Formula  System  Functional  Remark  Result
the reaction CH3CHCH3* → CH3CHCH2* + H* on Al/Cu-terminated θ-CuAl2(101)  -  r2SCAN+rVV10//rev-vdW-DF2  the same calculation in rev-vdW-DF2 missed its lab check  activation barrier relative to the adsorbed reactant 1.52 eV
reaction Ir(EtCp)(CO)2* → Ir(EtCp)(CO)* + CO* on Ir(111) precovered with 7.4 O per nm²  periodic surface cell of 1.61 square nanometres  rev-vdW-DF2  this method missed its lab check on clean surfaces' barriers; the saddle has no imaginary mode on a rigid slab  activation barrier relative to the adsorbed reactant 0.51 eV; transition-state energy relative to the gas-phase reactant -1.51 eV
Ti₅Si₃(0001), Si/Ti-terminated: cyclo[CH(SiCl)CHCHCHCH]* → cyclo[CH(Si)CHCHCHCH]* + Cl*  -  RPBE//rev-vdW-DF2  the program warned about an electronic state  activation barrier relative to the adsorbed reactant 0.02 eV
reaction NH* → H* + N* on Al/Ni-terminated NiAl(110) precovered with 7.5 Al(CH3) per nm²  periodic surface cell of 0.94 square nanometres  optB88-vdW//rev-vdW-DF2  the same calculation in rev-vdW-DF2 missed its lab check on clean surfaces' barriers; an adsorbed state may be short-lived; the barrier may be too high, as the path starts above the reactants' lowest state; the surface itself rearranges; the layer rearranges into a higher form than its reference, and a lower one may exist  activation barrier relative to the adsorbed reactant 2.81 eV
the reaction AlH2* → AlH* + H* on Al/Ru-terminated RuAl(110)  -  optB88-vdW//rev-vdW-DF2  the same calculation in rev-vdW-DF2 missed its lab check  activation barrier relative to the adsorbed reactant 0.07 eV
SiH₃CH₃* → CH₃* + SiH₃* on the (100) face of CoSi, Co/Si-terminated, with 8.5 Cl nm⁻² preadsorbed  periodic surface cell of 1.17 square nanometres  optB88-vdW//rev-vdW-DF2  the same calculation in rev-vdW-DF2 missed its lab check on clean surfaces' barriers; the surface itself rearranges; the saddle has no imaginary mode on a rigid slab; the layer rearranges into a higher form than its reference, and a lower one may exist  activation barrier relative to the adsorbed reactant 3.28 eV; reverse barrier referenced to the products adsorbed separately 1.73 eV
SiI₂CH₃* → SiICH₃* + I* on C49 TiSi₂(021) (Si-terminated, a < c < b setting)  -  r2SCAN+rVV10//rev-vdW-DF2  the same calculation in rev-vdW-DF2 missed its lab check; the surface itself rearranges  activation barrier relative to the adsorbed reactant 0.27 eV
reaction Co(tmeda)Cl* → CoCl* + tmeda* on Co/Si-terminated CoSi2(110)  tmeda: tetramethylethylenediamine  optB88-vdW//rev-vdW-DF2  the same calculation in rev-vdW-DF2 missed its lab check; DFT didn't follow the whole path  activation barrier relative to the adsorbed reactant 0.87 eV
reaction Rh(C2H4)2(acac)* → Rh(C2H4)2* + acac* on Rh(211) precovered with 7.9 O per nm²  1.78 nm² cell, acac: acetylacetonate  r2SCAN+rVV10//rev-vdW-DF2  the same calculation in rev-vdW-DF2 missed its lab check on clean surfaces' barriers; the surface itself rearranges; the barrier may be too high, as the path starts above the reactants' lowest state; the saddle has no imaginary mode on a rigid slab; the layer rearranges into a higher form than its reference, and a lower one may exist; DFT didn't follow the whole path; the slab's lower magnetic state isn't used  activation barrier relative to the adsorbed reactant 1.37 eV
Si₂Cl₆* → SiCl₂SiCl₃* + Cl* on the Ni/Si-terminated NiSi(010) surface (lattice parameters b < a < c)  -  rev-vdW-DF2  this method missed its lab check; DFT didn't follow the whole path  activation barrier relative to the adsorbed reactant 0.27 eV; transition-state energy relative to the gas-phase reactant -0.27 eV
elementary step cyclo[CH(SiH₂)CHCHCHCH]* → cyclo[CH(SiH)CHCHCHCH]* + H* on tetragonal MoSi₂(110) with mixed Mo/Si termination  -  r2SCAN+rVV10//rev-vdW-DF2  the same calculation in rev-vdW-DF2 missed its lab check  activation barrier relative to the adsorbed reactant 0.30 eV
the reaction Si2H6* → 2 SiH3* on Mo(321) precovered with 10.8 F per nm²  1.11 nm² cell  optB88-vdW//rev-vdW-DF2  the same calculation in rev-vdW-DF2 missed its lab check on clean surfaces' barriers; an adsorbate has partly split; an adsorbed state may be short-lived; it may split as it lands; the layer rearranges into a higher form than its reference, and a lower one may exist; the barrier may be too low, as DFT didn't follow the whole path  activation barrier relative to the adsorbed reactant 0.69 eV
loss of one H atom from adsorbed RuH(PF₃)₄ to the Ru(0001) surface, leaving Ru(PF₃)₄* and H*  -  RPBE//rev-vdW-DF2  a bond is so stretched that an adsorbate may be little more than its pieces  activation barrier relative to the adsorbed reactant 0.16 eV
the reaction C2H5* → CH3* + CH2* on Al-terminated Ni2Al3(10-11)  -  r2SCAN+rVV10//rev-vdW-DF2  the same calculation in rev-vdW-DF2 missed its lab check  activation barrier relative to the adsorbed reactant 2.04 eV
reaction H2* → 2 H* on Al/Ir-terminated IrAl(110) precovered with 3.9 Al per nm²  periodic surface cell of 1.02 square nanometres  r2SCAN+rVV10//rev-vdW-DF2  the same calculation in rev-vdW-DF2 missed its lab check on clean surfaces' barriers  activation barrier relative to the adsorbed reactant 1.18 eV; reverse barrier referenced to the products adsorbed separately 2.64 eV; transition-state energy relative to the gas-phase reactant 1.11 eV
NH₂* → NH* + H* on the Al-terminated D0₂₃ ZrAl₃(110) surface  -  rev-vdW-DF2  this method missed its lab check  activation barrier relative to the adsorbed reactant 1.35 eV